Simulation summary

Experimentally, PbTiO3 (tetragonal perovskite, P4mm) has a bulk modulus of 82.4 GPa (298 K, Birch-Murnaghan fit with K0' fixed at 4, high-pressure X-ray diffraction). PBE predicts that PbTiO3 (Pm-3m) (at 20 GPa) has a bulk modulus of 258 GPa.

EAM (force field) gives TaWAl10 (P312) a bulk modulus of 70 GPa.

PBE gives ZrTaC2 (P4/mmm) a bulk modulus of 272 GPa.

PBE+D3(BJ) predicts that Al4Se3S (P3m1) (on the lattice of Ga4Se3S) has a bulk modulus of 34 GPa.